Simulation summary

formula, system, theory, remark, 33 component of the piezoelectric stress tensor e [C/m²], 31 component of the piezoelectric stress tensor e [C/m²], 32 component of the piezoelectric stress tensor e [C/m²], 15 component of the piezoelectric stress tensor e [C/m²], 24 component of the piezoelectric stress tensor e [C/m²]
polar o-Hf0.5Zr0.5O2 co-doped on the cation sublattice with Lu (3.12%) and Ta (3.12%), "fully relaxed, one Hf15Zr15LuTaO64 special quasirandom structure (SQS), single-domain, x_1 along the long axis and x_3 along P, with P referenced to fluorite", r2SCAN+rVV10, not checked against measurements, -1.52, -1.70, -1.64, -0.25, 0.68